Simulation summary

With LDA, we obtain for Nb2W2S5Te2Se (space group Pm) (remark: doubtful: it includes the strain energy of another functional's geometry) an energy relative to the composition-weighted average of Nb2W2S5Se3 and Nb2W2S5Te3 in their Pm forms of 0.224 meV/atom.